DFT results

a-In–Ga–Zn–O with cation ratio In:Ga:Zn = 4:2:3, In atom (bonded to 6 O; 3.97 Å from the defect) at an O vacancy holding one H (charge -1; as H on metal; the missing O was bonded to 3 In and 1 Zn; nearest metals In at 2.0 Å, In at 2.0 Å, Zn at 2.3 Å, In at 2.7 Å and Zn at 3.2 Å); DFT-r2SCAN (remark: not checked against measurements; a learned potential made the glass; it may ionize in a larger cell; metals trap two of the electrons, and in HSE06 such forms are almost never as stable as charge +1; without the cell's charged background, about 0.2 eV higher per unit of positive charge; with the core hole its sign may differ); In 1s binding energy shift in the initial-state approximation, relative to the In mean in the pristine film -0.34 eV; defect-induced initial-state shift in the In 1s binding energy of the same atom -0.08 eV
hydroxylated α-Al2O3(0001) with a bridging OH density of 15.3 nm⁻², band of the symmetric C-H stretch of CH2 bonded to C and Zn (one mode per cell) at the reacting site after the step O-SiMe3* + ZnEt2 → O-ZnEt* + SiMe3Et (earlier: SiMe3(NMe2) binds at O-H and loses NMe2 as HNMe2), 1.4 nm² cell; r²SCAN+rVV10 (remark: not checked against measurements; the product may have lower forms); IR band intensity per simulation cell (electric field along the surface normal) 7.5 km/mol
SiH3 adsorbate on Si-terminated NbSi2(10-12) bearing 6.5 Br atoms nm⁻², 1.53 nm² cell; rev-vdW-DF2 (remark: this method missed its lab check on clean surfaces; the surface itself rearranges); ΔE_form (ref. SiH4(g) and H2(g)) -0.26 eV; shift in adsorption energy vs. the clean surface (positive if weaker) 0.65 eV
a-In–Ga–Zn–O with cation ratio In:Ga:Zn = 3:1:1, In atom (bonded to 5 O; 3.89 Å from the defect) at an O vacancy (charge +2; the missing O was bonded to 2 In and 1 Ga; nearest metals Ga at 1.8 Å, In at 2.0 Å, In at 2.5 Å, In at 3.4 Å and Zn at 3.5 Å); LAK on r²SCAN geometries (remark: such values missed their lab check, which had only other elements; a learned potential made the glass; includes a lasting rearrangement of the glass); ¹¹⁵In quadrupole coupling C_Q (eQV_zz/h) 199 MHz
a-In-Zn-O (cation ratio In:Zn = 1:1), Zn atom (neighbours O at 1.95, 1.96, 2.05 and 2.18 Å; H at 1.83 Å; nearest metal Zn at 2.76 Å; 1.83 Å from the defect) at an O vacancy with one H 4.6 Å away (charge -1; as H on metal; the missing O was bonded to 3 In and 1 Zn; the metals nearest to the vacant site are In at 1.7 Å, In at 2.3 Å, In at 2.5 Å, In at 2.5 Å and Zn at 3.5 Å); LAK ΔSCF on r²SCAN geometries (remark: not checked against measurements; a learned potential made the glass; it may ionize in a larger cell; metals trap two of the electrons, and in HSE06 such forms are almost never as stable as charge +1; without the cell's charged background, about 0.2 eV higher per unit of positive charge); core-electron binding energy shift ΔCEBE of Zn 2p from the Zn mean in the defect-free film -0.25 eV
β-Ga2O3, Ni_i, charge +2, 2 unpaired electrons, no free-carrier scattering, averaged over directions; HSE06 (partly with r²SCAN force constants) + T-matrix and Boltzmann transport (remark: the same calculation in r2SCAN missed its lab check on dopants that give free carriers; the defect's scattering is probably a little low; leaves out scattering by the defect's spin or reorientation); critical defect concentration for a 10% drop in κL at room temperature 3e+19 cm⁻³; critical defect concentration for a 50% drop in κL at room temperature 5.4e+20 cm⁻³
amorphous HfO2 with a surface OH density of 6.7 nm⁻², C atom (in C9H17N2Zr; bonded to 3 H and N; C-N 1.46 Å; one of 3 alike) of the adsorbed product of the step O-H* + ZrCp(NMe2)3 → O-Zr(C5H5)(NMe2)2* + HNMe2, coverage 0.84 per nm²; r²SCAN on r²SCAN+rVV10 geometries (remark: one small patch, and a learned potential made the glass; the product may have lower forms); Bader atomic charge q(C) in the electronic ground state 0.34 e; final-state Bader charge of C, including the core-hole charge -0.78 e; core-hole-induced increase in the adsorbate's Bader electron count (overestimates CT) 0.11; max–min spread in initial-state C 1s chemical shifts among like atoms 0.08 eV
adsorbed MoF6 on clean GaAs(110), coverage 0.74 per nm², intact; r²SCAN+rVV10; total Bader charge summed over the adsorbate atoms, net of nuclear charge -0.70 e; change in vacuum level on adsorption 0.47 eV
zinc at a Σ5 (001) twist boundary in body-centered cubic molybdenum, 1.01 solute atoms per nm²; RPBE (remark: the same calculation in r2SCAN missed its lab check); impurity segregation energy at its preferred segregation site, relative to its preferred site in bulk molybdenum (negative if bound) -0.45 eV
CeO2 (space group #225), (110) cleavage, fluorite-type structure, cut between atomic planes 1.92 Å apart, with Ce and O outermost on both sides; DFT-r2SCAN; broken-bond density 38.2 per nm²; longitudinal elastic constant normal to the plane 288 GPa
H-passivated InN(0001), except at the reaction site, reaction CH3* + H* → CH2* + H2(g) (elimination from an adsorbed fragment; the group's H leaves with the other site's H) at two neighbouring top atoms (In-CH3 and In-H), H on three top atoms in four, 1.30 nm² cell; RPBE//r²SCAN+rVV10 (remark: not checked against measurements); overall reaction energy, products separated 1.37 eV; E_rxn to the isolated products, best site sampled 1.29 eV; reaction energy with products still adsorbed 1.41 eV; energy of desorption of the gaseous product -0.05 eV
Cl-substituted SrO-terminated tetragonal SrTiO3(001), initially bare, with 0.8 O per nm² each swapped for 2 Cl, 1.21 nm² cell; r²SCAN+rVV10; number of severed backbonds in the slab cell 0
wurtzite-structured Ga0.67Sc0.33N(0001) thin film with tungsten-terminated WN(0001) top and bottom electrodes shorted together, 8 cation planes thick, ordered alloy with zigzag chains of the rarer cation, NiAs-type WN strained to fit the film, single domain, at the interface that the polarization points toward; r²SCAN+rVV10 (remark: not checked against measurements; an interface reacted; the film reconstructed here); interfacial separation (outermost film cations to first electrode plane) 2.64 angstrom; Δz_buckling (first electrode layer) 0.09 angstrom; QTAIM charge per unit area on the closer half of the electrode 9.15 e/nm²; average Bader charge of the film's outermost N atoms -1.34 e; maximum protrusion of film nitrogen beyond the film's outermost cations 1.45 angstrom
In2O3(111) (bixbyite, clean surface), Cl atom (bonded to 2 In of the surface) of reacted TaCl5 (split into Cl4Ta (on In and O) and Cl (on In)), coverage 0.56 per nm²; PBEsol ΔSCF on r²SCAN+rVV10 geometries (remark: not checked against measurements; other products may be lower); Cl 2p3/2 core-electron binding-energy shift relative to molecular TaCl5 in the gas phase, Cl bound to Ta, mean over 5 atoms -2.53 eV
N substituting for O near the a-HfO2/a-In3GaZn2O8 interface, 6.4 Å into the amorphous In3GaZn2O8 from interface 1, at a site bonded to 1 Ga + 2 In + 1 Zn; HISS (remark: one site in one model; includes a wider rearrangement of the stack; the same calculation in HSE06 missed its lab check); effective correlation energy U_eff at charge state +2 1.47 eV; effective correlation energy U_eff at charge state +1 -1.13 eV; effective correlation energy U_eff at charge state 0 0.48 eV
a-Si3N4 surface (4.3 NH2 nm⁻², 4.3 NH nm⁻²), gain peak (mostly the symmetric N-H stretch of weakly hydrogen-bonded NH2 bonded to Si) in the infrared difference spectrum (after less before, reacting groups only, field normal to the surface, 20 cm-1 line width) of the step N-H* + SiMe3(NMe2) → N-SiMe3* + HNMe2, 1.2 nm² cell; r²SCAN+rVV10 (remark: not checked against measurements; one small patch, and a learned potential made the glass; the product may have lower forms); height-matched single-line IR intensity gained per simulation cell 3.1 km/mol